| crystal | symmetry | system | functional | remark | result |
|---|---|---|---|---|---|
| wurtzite ZnO | P63mc | Cu on Zn's site, charge +1, spin 1, about C1 symmetry, nucleus: Cu with 4 O at 1.88 to 1.91 Å, part of the defect and with the most spin | r²SCAN on HSE06 geometries | not checked against measurements; the sign means little, as η is near 1 | quadrupole coupling eQVzz/h of ⁶³Cu -49.0 MHz |
| HI adsorbate on a fluorinated α-Al2O3(0001) slab, 15.3 bridging F atoms/nm² | - | molecular adsorption, coverage 0.73 nm⁻² | RPBE-D3//r²SCAN+rVV10 | not checked against measurements | adsorption energy (negative if bound) -0.18 eV |
| additional Cl atom in a-Ti35Si22N43 | - | ensemble average over cells | r²SCAN | not checked against measurements; a most stable site has a host atom moved to another place, and a lower one may have been missed; the glass itself settled at a site, which makes this unsure; a learned potential made the glass | zero-point correction to the solution energy at the most stable site (from Cl2 gas) 0.02 eV |
| gaseous SiF2(OSiH3)⁻ | - | singlet, anion of: difluoro(siloxo)silicon | ωB97X-D3(BJ) | - | zero-point energy 0.943 eV; lowest harmonic wavenumber 47 cm-1; highest harmonic wavenumber 2212 cm-1 |
| layer of adsorbed C5H7O2 on a Mo(321) slab | - | 1.11 nm² cell, acac: acetylacetonate | optB88-vdW//rev-vdW-DF2 | not checked against measurements; a forced packing, past saturation | mean formation energy per adsorbate (4.5 per nm², against CH4(g), H2O(g) and H2(g)) 3.15 eV |
| interstitial H in amorphous In-Ga-Zn oxide (In:Ga:Zn = 2:1:3) | - | mean over 3 sites with 1 In + 1 Ga around the site, Fermi level at the conduction band minimum, against ½H2 | HSE06 | a learned potential made the glass; not checked against measurements | formation energy (charge -1, counting only the hydride at -1) 1.18 eV |
| the reactant complex of the gas-phase ligand exchange Si(OCH3)4 + BH3 → SiH(OCH3)3 + BH2OCH3 | - | singlet | PBE0-D3(BJ)//ωB97X-D3(BJ) | not checked against measurements | enthalpy at 298 K relative to the separated reactants -80.8 kJ/mol |
| Si(100)-(2×1), with one NH2 and one H on each dimer, and every NH2 on the same side of the row | - | inhibitor layer of butanethiol (bound by BuSH + NH2* → C4H9S* + NH3), 1.18 nm² cell | r²SCAN+rVV10 | this method missed its lab check on layers' densities and losses; this layer may not form | saturation coverage (until sites run out or further molecules gain over 0.5 eV less than the first) 3.4 molecules per nm² |
| single Fe atom on free-standing graphene with a six-atom vacancy (one ring removed) whose 6 edge atoms are substituted by N | - | - | r²SCAN+rVV10 | this method missed its lab check | binding energy (at its deepest site, against the free atom, positive if bound) 4.46 eV; energy relative to bulk Fe (at its deepest site) 0.43 eV; energy relative to an adatom on the pristine sheet (at its deepest site) -3.79 eV |
| non-crystalline In–Ga–Zn oxide with [In]:[Ga]:[Zn] = 5:1:6 | - | O atom (bonded to 1 In and 2 Zn; 3.68 Å from the defect) at interstitial H (charge +1; as a hydroxyl; nearest metals Zn at 2.5 Å, In at 2.6 Å, In at 2.7 Å, In at 3.1 Å and Ga at 3.2 Å) | HSE06 on r²SCAN geometries | such values missed their lab check; a learned potential made the glass | quadrupole coupling C_Q of ¹⁷O 4.94 MHz |
| CH3CC* → CH2CC* + H* on Al/Ni-terminated NiAl(110) | - | - | harmonic transition-state theory on r²SCAN+rVV10//rev-vdW-DF2 | the same calculation in rev-vdW-DF2 missed its lab check on barriers | log10 of the forward rate constant in s⁻¹ (200 °C) -0.3; log10 of the forward rate constant in s⁻¹ (300 °C) 1.9; log10 of the forward rate constant in s⁻¹ (400 °C) 3.4; log10 of the backward rate constant in s⁻¹ (300 °C, per site at unit coverages) 5.0 |
| Al_Sn in free-standing monolayer 1T-SnSe2 | - | - | dielectric-dependent range-separated hybrid r²SCAN | such values missed their lab check | transition level above valence band (+1/-1) 1.04 eV; transition level below conduction band (+1/-1) 1.32 eV; transition level relative to the vacuum level (+1/-1) -6.01 eV |
| Ru | P63/mmc | close-packed steps (A and B in turn) on the (0001) surface, unreconstructed, one layer high | LDA on rescaled PBEsol geometries | not checked against measurements; not converged with the slab's thickness or the k-mesh; not resolved from the numerical error | step-step repulsion coefficient A (in an energy per length of A/w² for terraces of width w) 196 meV Å |
| wurtzite AlN | P63mc | vacancy of Al, charge -2, spin 1/2, about Cs symmetry, nucleus: N with 3 Al at 1.87 to 1.88 Å, with the most spin | HSE06 | - | isotropic ¹⁴N hyperfine coupling a 29.9 MHz; axial ¹⁴N hyperfine coupling b (A∥ = a + 2b) 37.0 MHz; quadrupole coupling eQVzz/h of ¹⁴N 5.37 MHz; field-gradient asymmetry η 0.03; net spin on the atom (in its Voronoi cell) 0.815 electrons; net s spin on the atom (in its PAW sphere) 0.021 electrons |
| a-SiOCN (11 at.% H, Si40O40N18C10H14 supercell) | - | reaction Si-N + H2 → Si-H + H-N of one molecule with one Si-N bond, attack on Si with 2 O, 1 N and 1 C ligands, at one bond of length 1.73 Å selected for a low TS, leaving N bridging 3 Si at 107° and 135° relative to the bond | r²SCAN+rVV10 | this method missed its lab check on reaction energies; the glass is a bond-switching model; the attacked bond doesn't fully break | reaction energy (from the free gas and the empty glass, negative if favourable) 1.47 eV |
| an isolated pair of neutral Mg and Br atoms | - | lowest electronic state found, classical scattering by the repulsive part of the potential, Br striking Mg at rest, by laboratory energy | scalar-relativistic r²SCAN | not checked against measurements | nuclear stopping cross section (at 429 eV) 513 eV Å² |
| N on O's site in amorphous InGaZnO4 of low density (5.24 g/cm³) | - | at an O site originally bonded to Zn at 2.00 Å, In at 2.04 Å, In at 2.05 Å | HSE06 | a learned potential made the glass; not checked against measurements, and a related check on crystals missed; the RPA puts such levels lower in energy; one site in one model | transition level below conduction band (+1/-1) 0.68 eV |
| Zr7As4 | C2/m, #12 | r2SCAN-relaxed structure, b < c < a | PBEsol | - | product ρλ of resistivity and mean free path (constant mean free path, from the conductivity's mean over directions) 27.8 ×10⁻¹⁶ Ω m² |
| iridium | Fm-3m, #225 | Br bound to a monovacancy, vacancies in thermal equilibrium, Br2 partial pressure of 1 bar, neglecting compound formation | r²SCAN+rVV10 on rescaled r²SCAN geometries | not checked against measurements | log10 of the solubility in Br atoms per host atom (100 °C) -67.1; log10 of the solubility in Br atoms per host atom (400 °C) -38.6; log10 of the solubility in Br atoms per host atom (800 °C) -25.4 |
| zinc-blende Si0.5Ge0.5 | - | nearest-neighbor O_i–H_i pair, chemically ordered alloy, defect charge 0, total spin 1/2, approximate point group Cs | HSE06 | this charge is never the stable one | net spin on all the Ge atoms 0.66 electrons; net spin on all the H atoms 0.01 electrons; net spin on all the O atoms 0.05 electrons; net spin on all the Si atoms 0.28 electrons |
| (312) twin boundary in rutile SnO2 | - | - | r²SCAN | a lower structure may exist; may depend on the cell's size | shortest O-O distance 2.46 Å; shortest O-Sn distance 1.93 Å; shortest Sn-Sn distance 3.13 Å |
| non-crystalline In–Ga–Zn oxide with [In]:[Ga]:[Zn] = 5:1:3 | - | O atom (neighbours In at 2.05 Å (which has 5 O), In at 2.10 Å (6 O), In at 2.12 Å (6 O)), quenched structure 3, no defects | r²SCAN | not checked against measurements; a learned potential made the glass | initial-state O 1s binding-energy shift (relative to its element's mean in the defect-free film) -0.52 eV |
| the gas-phase dissociative ionization e⁻ + MeN=CH2 → CH3NCH⁺ + H + 2 e⁻ | - | parent molecule: N-methylmethanimine | B2GP-PLYP-D3(BJ)//ωB97X-D3(BJ) | this method's mean absolute error is over its lab check's limit | thermochemical threshold energy at 0 K 10.21 eV |
| Ta2C | P-3m1 | Ni on C's site, rich limits set by the pure elements or spontaneous vacancies, ignoring other compounds | RPBE on r²SCAN geometries | not checked against measurements | solution energy (Ta-rich, Ni from bulk Ni) 3.26 eV; solution energy (C-rich, Ni from bulk Ni) 5.25 eV |